First-principles data

compound  space group  case  method  remark  result
EtCp(ads) → cyclo[C(CH₂CH₂)CHCHCHCH](ads) + H(ads) on Ir(100)  -  -  r²SCAN+rVV10//rev-vdW-DF2  not checked against measurements  reaction energy (each species adsorbed separately) -0.63 eV
amorphous Ga-Zn oxide (Ga:Zn = 2:1)  -  Ga atom (neighbours O at 1.80, 1.84, 1.87 and 1.88 Å; nearest metal Ga at 2.93 Å; 2.28 Å from the defect) at interstitial H (charge +1; as a hydroxyl; nearest metals Ga at 2.3 Å, Ga at 2.4 Å, Ga at 2.6 Å, Ga at 3.3 Å and Ga at 3.3 Å)  r2SCAN  not checked against measurements; a learned potential made the glass; without the cell's charged background, about 0.2 eV higher per unit of positive charge; with the core hole its sign may differ  initial-state Ga 1s binding-energy shift (relative to its element's mean in the defect-free film) 0.06 eV; initial-state Ga 1s binding-energy shift (relative to the same atom without the defect) 0.22 eV
pristine GaAs (110) facet  -  C atom (bonded to H, 2 C and Zr; one of 5 alike) of intact adsorbed ZrCp(NMe2)3, areal coverage of 0.74 per square nanometer  HSE06 ΔSCF on r²SCAN+rVV10 geometries  not checked against measurements  core-level C 1s binding-energy shift (relative to C bonded to H, 2 C and Zr in gaseous ZrCp(NMe2)3) -0.18 eV
bilayer of α-In2Se3-type In2S3 (fourfold side down) on α-In2Se3-type In2S3 (fourfold side up) in AcBbA AbBcA stacking  -  under -2% biaxial strain, stacking listed bottom to top, anions in uppercase  LDA  not checked against measurements; a layer's own planes slip at some shifts, so it may keep its form only by symmetry  energy relative to AcBbA BcCaB stacking 67.76 meV per unit cell; interlayer spacing between the facing atomic planes 3.639 Å
HfB₂  P6/mmm  silver hopping between interstitial positions  r2SCAN  not checked against measurements  energy of the true interstitial above the lowest form, where it takes a host atom's site 3.79 eV
pristine (110) surface of rutile SnO₂  -  ordered monolayer of the carboxylic acid C12H22O2 (R-COOH → RCOO* + H*, R = undec-10-enyl, H* on a surface anion), molecular coverage 4.66 nm⁻², 2 per periodic cell  rev-vdW-DF2  this kind of calculation missed its lab check; sensitive to the slab's thickness; such changes were mostly too negative; not every molecule is bonded to the surface; protons moved, so the layer isn't quite the equation's product  change in work function on coating (the step in the vacuum level, with no band bending) -1.78 eV
a-In–Ga–Zn–O with cation ratio In:Ga:Zn = 3:1:1  -  O atom (neighbours In at 2.04 Å (which has 6 O), In at 2.10 Å (5 O), In at 2.10 Å (6 O); 2.81 Å from the defect) at an O vacancy holding one H (charge +1; as H on metal; the missing O was bonded to 2 In, 1 Ga and 1 Zn; nearest metals Ga at 1.7 Å, In at 2.2 Å, In at 2.3 Å, Zn at 2.7 Å and Ga at 3.2 Å)  HSE06 ΔSCF on r²SCAN geometries  not checked against measurements; a learned potential made the glass; includes a lasting rearrangement of the glass; without the cell's charged background, about 0.2 eV higher per unit of positive charge  core-level O 1s binding-energy shift (relative to its element's mean in the defect-free film) -0.67 eV
reaction of BI(CH₃)₂ with HI to form BI₂CH₃ and CH₄ in the gas phase  -  -  ωB97X-D3(BJ)  -  reaction entropy at 298 K and 1 bar -7.6 J/(mol K); zero-point contribution to the reaction enthalpy 8.3 kJ/mol
HfN  Fm-3m  -  PBEsol + non-self-consistent spin-orbit coupling on rescaled r²SCAN geometries  not checked against measurements  bulk ballistic conductance per area at 300 K (along [1-10]) 1.15 ×10¹⁵ S/m²
a-In–Ga–Zn–O with cation ratio In:Ga:Zn = 1:3:6  -  Ga atom (bonded to 4 O; 3.30 Å from the defect) at an O vacancy holding one H (charge +1; as H on metal; the missing O was bonded to 1 Ga and 3 Zn; nearest metals Ga at 1.8 Å, Zn at 2.0 Å, Zn at 2.3 Å, Zn at 2.8 Å and Ga at 3.4 Å)  HSE06 on r²SCAN geometries  such values missed their lab check; a learned potential made the glass  quadrupole coupling C_Q of ⁷¹Ga 15.4 MHz
C2H4 adsorbed on bare In0.5Ga0.5As(110)  -  coverage 0.69 per nm², intact  RPBE-D3//r²SCAN+rVV10  the same calculation in r2SCAN+rVV10 missed its lab check; the alloy is an ordered stand-in  adsorption energy (negative if bound) -0.41 eV
interstitial H near the a-La₂O₃/a-SiO₂ interface  -  depth 4.0 Å in a-La₂O₃ from interface 1, q = +1: 1 La and 1 O neighbours, q = -1: 3 La neighbours, EF = E_VBM(a-La₂O₃), referenced to gas-phase H₂  r2SCAN  one site in one model; the H stays a proton, with its electrons on the stack's own atoms; a charge may be bound only by the small cell; not checked against measurements  formation energy (charge 0) 0.76 eV